First-principles data

Task: estimate the optB88-vdW result for Ge substituting for Au in L12 AuCu3 (Pm-3m) (1 in 8) (remark: doubtful: it includes the strain energy of another functional's geometry).
Answer: substitution energy E$_{sub}$ 0.69 eV

Task: estimate the HSEsol result for Li$_{3}$S$_{3}$SeV (R3m).
Answer: lowest photon energy hν with α ≥ 10 μm⁻¹ 3.162 eV, reflectance at 589 nm 14.02 %, optical constant n at 589 nm 2.197, absorption index k at 589 nm 0.000, optical constant n at 193 nm 1.544 and absorption index k at 193 nm 1.871

Q: What does DFT (LDA) give for O-site N (site 1 of 3) in scandium manganese oxide ScMnO$_{3}$ (P2$_{1}$/c) (1 in every 24 substituted) (remark: not the ground state)?
A: The net spin magnetisation per cell is 31 Bohr magnetons and the largest atomic spin magnetic moment is 3.849 Bohr magnetons.

Task: estimate the r2SCAN+SOC result for the (001) facet of zirconium cobalt silicide ZrCoSi (Pnma) (d$_{slab}$ = 17.6 Å).
Answer: D(E) averaged from about 0.2 eV below to about 0.2 eV above E$_{F}$ 0.752 states/eV per atom